Simulation summary

| Crystal | Case | Functional | Remark | Change in defect formation energy at +2% biaxial strain in the (001) plane for charge state +2, with the Fermi level at the VBM [meV] |
|---|---|---|---|---|
| zircon-type HfO4Si | vacancy-Si pair (VO–SiHf), in its lowest form at each charge | HSE06 | it may have changed its form; not checked against measurements | 378 |